First-principles data

We ran r2SCAN on C54 niobium disilicide [#70] and found that its mean formation energy of a set of vacancies is 1.93 eV. We ran HSE06 on Hg4 Mg3 Te3 [#218] and found that its calculated electronic band gap is 0.84 eV. We ran r2SCAN on As1 Mg1 Tl1 [#129] and found that its formation energy per atom is -0.41 eV/atom. We ran r2SCAN on the (001) surface of YNi6Si6 [P-4b2] and found that its r2SCAN molecular adsorption energy of H2 is -0.19 eV. When Al2 Ir4 Si2 Sr1 [#139] is calculated with r2SCAN, the net magnetization is 0.00 Bohr magnetons per atom. When Fe1 Mg2 N6 Ti3 [#12] is calculated with r2SCAN, the largest site-resolved magnetic moment is 3.56 μB, the volume magnetization μ_0M is 0.00 T, the unsigned degree of spin polarisation at E_F is 0.00 % and the FM stabilisation energy against the most favourable competing order is -6 meV per magnetic atom. When Bi12 O36 Sc10 Sr1 Zr1 [#1] is calculated with r2SCAN, the net magnetization is 0.00 Bohr magnetons per atom. We ran r2SCAN on C6 Ti7 [#148] and found that its cell volume per atom is 11.0 Å3/atom. When Ca2AuSi3 [P6/mmm] is calculated with r2SCAN, the net magnetization is 0.00 Bohr magnetons per atom. We ran r2SCAN on antiperovskite Ni3CdN and found that its crystal density is 9.03 g cm⁻³, its energy relative to competing phases is -88 meV per atom, its atomisation energy per atom is 4.06 eV/atom and its electronic density of states at the Fermi level N(E_F) is 0.50 per eV per atom. We ran r2SCAN on Na2Ca(CO3)2 [P-4] and found that its net magnetization is 0.00 Bohr magnetons per atom. We ran HSE06 on Be1 Li3 Na3 S4 [#186] and found that its calculated electronic band gap is 4.50 eV. When Ge2 Hf1 O9 Sr3 [#164] is calculated with r2SCAN, the compression modulus is 184 GPa. When Ag5 Hf12 Os4 Re5 [#83] is calculated with r2SCAN, the crystal density is 15.68 g cm⁻³, the energy relative to competing phases is 11 meV per atom, the atomisation energy per atom is 6.60 eV/atom and the electronic density of states at the Fermi level N(E_F) is 0.41 per eV per atom. We ran r2SCAN on the (110) face of CsCl-type IrGa [#221] (remark: on (110), nearest to Ir) and found that its r2SCAN activation energy for H2 dissociation from the gas phase is 0.18 eV, its r²SCAN transition state energy for dissociative chemisorption of H2 is 0.18 eV and its E_FS(H2 dissociation, adjacent fragments, r²SCAN) is -0.78 eV. We ran r2SCAN on Cs2 Nd1 Tb1 Te4 [#13] and found that its compression modulus is 28 GPa.